First-principles data

rVV10 gives monoclinic VSTe (P2/m) a volume of 21.9 Å³/atom.
r2SCAN gives hexagonal RhCo3 (P-6m2) a volume of 11.7 Å³/atom.
PBEsol predicts that orthorhombic FeCo5 (Cmmm) has a volume of 10.6 Å³/atom.
CHGNet 0.3.0 (machine-learned potential) gives Sc3SbIn2F14 (Imm2) (at 5 GPa) a volume of 14.6 Å³/atom.